## RbTaP2O8 [C2/m], +1.5% uniaxial strain along [001], other dimensions held
DFT-HSE06 results
remark: doubtful
direction-averaged hole mass mh (harmonic mean): 3.644 m₀

## wurtzite gallium phosphide, +3.38% shear strain between [1-100] and [11-20]
DFT-PBEsol results
direction-averaged hole mass mh (harmonic mean): 0.259 m₀
total energy per atom referenced to zero strain: 3.832 meV atom⁻¹
tangential stress: 1.805 GPa
measured: unstrained GaP (cubic, F-43m): hole mass = 0.6 m_e

## alpha-vanadium pentoxide [Pmmn], +1.5% shear strain between [001] and [010]
DFT (LDA) results
direction-averaged hole mass mh (harmonic mean): 2.469 m₀

## Sr2LuIn3O8 [R-3m]
DFT-r2SCAN results
direction-averaged hole mass mh (harmonic mean): 2.073 m₀

## Ga4Al3N7 [R3m]
DFT-PBEsol results
direction-averaged hole mass mh (harmonic mean): 0.760 m₀

## YGaN2 [P-3m1]
DFT-r2SCAN results
direction-averaged hole mass mh (harmonic mean): 0.487 m₀
median energy of optical excitations: 5.338 eV

## C5H5BO4 [P21/c], +2.4% biaxial strain in the (001) plane
vdW-DF results
direction-averaged hole mass mh (harmonic mean): 2.868 m₀

## ordered In0.5Al0.5P0.5As0.5 [P3m1], +3% uniaxial strain along [1-100], other dimensions held
DFT-r2SCAN results
direction-averaged hole mass mh (harmonic mean): 0.223 m₀
total energy per atom referenced to zero strain: 8.112 meV atom⁻¹
tension-positive uniaxial stress: 3.533 GPa

## K2Li2HfSe4 [C2/m]
DFT-HSE06 results
remark: doubtful
direction-averaged hole mass mh (harmonic mean): 0.560 m₀

## HfPtS4 [P1], at 3 GPa
r2SCAN+rVV10 results
direction-averaged hole mass mh (harmonic mean): 0.901 m₀

## C12H12F12 [P-1]
rVV10 results
remark: doubtful
direction-averaged hole mass mh (harmonic mean): 6.131 m₀

## AlGaS3 [R3m]
HSE06+D3 results
remark: doubtful
direction-averaged hole mass mh (harmonic mean): 0.609 m₀

## C7H3ClN2O2 [P-1], +0.75% biaxial strain in the (001) plane
r2SCAN+D3(BJ) results
direction-averaged hole mass mh (harmonic mean): 3.539 m₀
total energy per atom referenced to zero strain: 0.086 meV atom⁻¹
average in-plane stress (tensile positive): 0.137 GPa

## ScO2 (scandium dioxide) [C2/m]
DFT-PBEsol results
direction-averaged hole mass mh (harmonic mean): 1.993 m₀

## C16H4F10N4 [P-1]
r2SCAN+rVV10 results
remark: doubtful
direction-averaged hole mass mh (harmonic mean): 2.508 m₀

## CsBaHgBi [F-43m], on the lattice of RbBaHgBi
TPSS results
direction-averaged hole mass mh (harmonic mean): 0.320 m₀

## Ge3SeTe2 [P-3m1]
DFT-PBEsol results
remark: doubtful: the gap is so narrow that the bands may be inverted
direction-averaged hole mass mh (harmonic mean): 0.021 m₀

## C12H32N2O9 [C2]
DFT (LDA) results
remark: doubtful
direction-averaged hole mass mh (harmonic mean): 8.525 m₀

## Sn2H2Cl4 [P21/c]
PBEsol+D3(BJ) results
remark: doubtful
direction-averaged hole mass mh (harmonic mean): 2.392 m₀

## Mg2Cu4SiGeS6Se2 [Cm]
OFR2 results
direction-averaged hole mass mh (harmonic mean): 0.525 m₀

## C4H4AlI3N2 [P-1], on the lattice of C4H4GaI3N2
DFT (LDA) results
remark: doubtful
direction-averaged hole mass mh (harmonic mean): 1.803 m₀

## ZnSiCl6 [R-3]
DFT (LDA) results
remark: doubtful
direction-averaged hole mass mh (harmonic mean): 1.903 m₀

## AgAlIBr3 [P1]
DFT-PBEsol results
remark: doubtful
direction-averaged hole mass mh (harmonic mean): 1.384 m₀

## LiNbO2 [P63/mmc], +1.5% uniaxial strain along [1-100]
mTASK results
direction-averaged hole mass mh (harmonic mean): 0.635 m₀